{"compound": "4H-silicon carbide", "system": "Ti-Cl pair (Ti_Si–Cl_C), 4H polytype, charge +3, on the C site with 4 Si at 1.89 Å and the Si site with 4 C at 1.88 to 1.89 Å, atom: Cl with 3 Si at 2.29 to 2.30 Å and 1 Ti at 2.53 Å, part of the defect", "method": "HSE06 ΔSCF on r2SCAN geometries", "remark": "such values missed their lab check, which had only other elements", "core-level Cl 2p binding-energy shift (relative to Cl on C's site at charge +3) [eV]": -0.18}